1. the reaction CH3CH(CH3)OH* → CH3CH(CH2)OH* + H* on Ru(0001) precovered with 1.9 (EtCp) per nm², 1.59 nm² cell: rev-vdW-DF2 (remark: this method missed its lab check on clean surfaces' barriers; the clean surface's cell may differ in width) ETS(covered) − ETS(clean), both relative to the gas phase 0.42 eV
2. polar orthorhombic (Pca21) Hf0.5Zr0.5O2 with Er on 6.25% of the cation sites and compensating vacancies on 1.56% of the O sites, (111) film at +2% biaxial strain, one quasi-random Hf15Zr15Er2O63 cell, single domain, axis 1 the long one and 3 along the polarization as counted from fluorite: r2SCAN (remark: not checked against measurements) effective piezoelectric coefficient d33,f of a clamped film along the film normal 0.18 pm/V
3. Ti at the coincidence interface of Ru(0001) with Al-terminated α-Al2O3(0001), areal solute density 1/0.76 nm⁻², commensurate 3:1 surface cells, θ = 30°, ε(Al2O3) = -1.6%, -1.6%: PBEsol (remark: not checked against measurements; an idealized interface, with no sites tried inside the Al2O3; the cell's two interfaces act on each other across the thin layer) min E_seg vs. substitutional solute in bulk Ru (E_seg < 0: segregation favored) -0.70 eV
4. amorphous SiO2 with 4.1 OH per nm², reaction acetone → C3H6O* (in which the surface's O-Si bond parts), 1.45 nm² cell, gas at 10 Pa: transition-state theory on HSE06-D3(BJ)//r2SCAN+rVV10 (remark: r2SCAN+rVV10 missed its lab check on sticking probabilities; one patch of a glass that a learned potential made; the slab has a lower form; with estimated vibrations) log10(r_net / s⁻¹) per site at 150 °C, competing reactions neglected -14.9, log10(r_net / s⁻¹) per site at 250 °C, competing reactions neglected -12.1, log10(r_net / s⁻¹) per site at 350 °C, competing reactions neglected -10.5, log10(r_net / s⁻¹) per site at 450 °C, competing reactions neglected -9.3
5. the reaction SiCl2N(C(CH3)(NCH3))(CH3)* → SiClN(C(CH3)(NCH3))(CH3)* + Cl* on Si-terminated NiSi2(111): harmonic transition-state theory on rev-vdW-DF2 (remark: this method missed its lab check on barriers) decadic logarithm of the forward rate coefficient in s⁻¹ at 200 °C 9.5, decadic logarithm of the forward rate coefficient in s⁻¹ at 300 °C 10.0, decadic logarithm of the forward rate coefficient in s⁻¹ at 400 °C 10.4, common logarithm of the rate constant of the back reaction in s⁻¹ per site, at 300 °C and unit coverages 7.3
6. clean (110) surface of tungsten, trimethylaluminium adsorbed on a full inhibitor layer of acetic acid (bound by AcOH → C2H3O2* + ½ H2; 7.4 per nm²), less one molecule per cell,, surface cell area 1.48 nm², p = 10 Pa: transition-state theory on r2SCAN+rVV10 (remark: not checked against measurements; a better pose may have been missed; the inhibitors move aside, over an unknown barrier; with estimated vibrations) log10 of the equilibrium fractional coverage by the intact molecule at 250 °C, ignoring reactions -10.5
7. diffusion of the O vacancy in bulk monoclinic HfO2, charge +2: PBEsol (remark: not checked against measurements; no finite-size charge correction) migration barrier Em 0.77 eV
8. the gas-phase ion-pair formation e⁻ + SnCl4(NHMe2) → SnCl4⁻ + HNMe2⁺ + e⁻: PBE0-D3(BJ)//ωB97X-D3(BJ) (remark: not checked against measurements) minimum energy thermochemically required for the reaction at 0 K 6.38 eV
9. outward hopping of B atoms at the Al-terminated (001) facet of θ-CuAl2, 1.4 B atoms/nm², from the lowest-energy site at a depth of 2.15–4.3 Å to the lowest-energy site within 2.15 Å below the surface: RPBE on rescaled rev-vdW-DF2 geometries (remark: not checked against measurements) ZPE-uncorrected overall barrier 0.57 eV
10. the gas-phase dissociation CoCp(CO)(NH3) → Co(CO)(NH3) + Cp: B2GP-PLYP-D3(BJ)//ωB97X-D3(BJ) (remark: not checked against measurements; the double hybrid and the other functionals disagree; a ground state's spin is unsure; spin-contaminated) BDE(0 K) 1.95 eV
11. gas-phase reaction SnCl3(NEt2) → SnCl3 + NEt2: PBE0-D3(BJ) initial-state Sn-N bond length for the ligand that is lost 2.004 Å, Wiberg-Mayer bond order to the leaving group (total) 0.84, relaxed bond force constant k_relaxed for the bond that dissociates 263 N/m, q_Bader(leaving ligand) in the reactant -0.40 e, electronic dissociation energy with fragments kept at their geometries in the reactant 256 kJ mol⁻¹
12. amorphous In-Zn oxide (In:Zn = 1:1), O atom (bonded to 3 In and 1 Zn; 3.34 Å from the defect) at an O vacancy (charge 0; the missing O was bonded to 2 In and 3 Zn; nearest metals Zn at 1.7 Å, In at 2.0 Å, Zn at 2.2 Å, Zn at 2.6 Å and In at 2.6 Å): r2SCAN (remark: such values missed their lab check; a learned potential made the glass) nuclear quadrupole coupling constant C_Q of ¹⁷O 2.73 MHz, ηQ 0.22
13. an isolated pair of neutral Cl and Ba atoms, lowest electronic state found, relative to the separate atoms: scalar-relativistic r2SCAN (remark: not checked against measurements) two-body interaction energy at 2 Å separation -0.526 eV, two-body interaction energy at 2.2 Å separation -3.350 eV
14. otherwise H-covered Ge(001)-2×1, band of the umbrella of GeH3 bonded to Ge (one mode per cell) at the reacting site before the step GeH3* → GeH* + H2(g) (at the two atoms of one dimer (Ge-GeH3 and Ge-H)), 2.6 nm² cell: rev-vdW-DF2 harmonic normal-mode frequency 736 cm-1
15. beta-Ga2O3 (C2/m), H on O's site, threefold (two tetrahedral Ga neighbors) O site, charge +1, no free-carrier scattering, 1e20 defects/cm³: HSE06 (partly with r2SCAN force constants) + T-matrix and Boltzmann transport (remark: the same calculation in r2SCAN missed its lab check on dopants that give free carriers; the defect's scattering is probably a little low; the longest shear waves are probably too slow) ⟨τph-def⁻¹⟩ at 1 THz 0.18 ns⁻¹
16. hydroxylated m-ZrO2(-111), bridging OH coverage 4.5 nm⁻², reaction C4H9S* + H2 → BuSH + H* at a full inhibitor layer of butanethiol (bound by BuSH + OH* → C4H9S* + H2O; 3.0 per nm²), surface cell area 1.33 nm², p = 10 Pa: transition-state theory on ωB97M-V//r2SCAN+rVV10 (remark: r2SCAN+rVV10 missed its lab check on layers' densities and losses; the reference surface relaxed to a lower form; the surface rearranged as it relaxed) Arrhenius-form activation energy for release of the gaseous product from the surface at 250 °C 1.17 eV, lg(k_des/s⁻¹) for gaseous product desorption, T = 250 °C 6.4